low-density amorphous structure of InGaZnO$_{4}$ at 4.75 grams per cubic centimetre, O atom (bonded to 1 Ga and 2 Zn; 2.74 Å from the defect) at an O vacancy (charge +2; the missing O was bonded to 1 In, 1 Ga and 1 Zn; nearest metals Zn at 2.0 Å, In at 2.3 Å, Ga at 2.9 Å, Zn at 3.2 Å and Ga at 3.3 Å) / LAK on r2SCAN geometries (remark: such values missed their lab check; a learned potential made the glass) / quadrupole coupling C_Q of ¹⁷O: 4.93 MHz